First-principles data

CeYAg4In2 (P4/mmm) by MACE-MPA-0 (machine-learned potential) -> volume 22.4 Å³ per atom
VNiSi3 (P2/m), with the lattice vectors of HfNiSi3 by DFT-r2SCAN -> theoretical band gap 0.00 eV
RuMo4Ni (P3m1) by DFT-r2SCAN -> lattice constant a 2.724 Å, lattice constant c 13.71 Å, density 10.25 g/cm³, mean distance to the nearest neighbour 2.683 Å, shortest distance from Mo to its first shell of neighbours 2.637 Å, longest distance from Mo to its first shell of neighbours 2.939 Å
PdAuCu3In (P3m1) by PET-OMat-S (machine-learned potential) -> volume 15.0 Å³ per atom